DFT results

Formula & Space group & Functional & Bulk elastic modulus [GPa] \\
\hline
TaNb$_{5}$As$_{2}$P$_{4}$ & P1 & PET-MAD-S 1.6 (machine-learned potential) & 166 \\
MgTe & R3m & r2SCAN meta-GGA & 38 \\
ordered K$_{1.5}$Rb$_{0.5}$Se$_{0.5}$Te$_{0.5}$ & R3m & DFT (PBEsol) & 15 \\
BaSrAg2PAs & Imm2 & DFT (PBEsol) & 57 \\
Ta$_{7}$Cr & Cmmm & SevenNet-l3i5 (machine-learned potential) & 195 \\
ordered RbMg$_{0.5}$Hg$_{0.5}$F$_{3}$ & Fm$\bar{3}$m & PET-MAD-S 1.6 (machine-learned potential) & 66 \\
chalcopyrite magnesium germanium diphosphide & - & DFT (PBEsol) & 69 \\
ordered Cd$_{0.25}$Hg$_{0.5}$Zn$_{0.25}$Te & R3m & DFT (PBEsol) & 43 \\
MoNb$_{3}$C$_{2}$N$_{2}$ & P3m1 & SevenNet-0 (machine-learned potential) & 267 \\
MgIrZn$_{2}$ & P4/mmm & DFT (PBEsol) & 135 \\
La$_{2}$CdO$_{2}$ & I4/mmm & r2SCAN meta-GGA & 57 \\
Zr3Ru3Ir3Al2In & Imm2 & MACE-MPA-0 (machine-learned potential) & 208 \\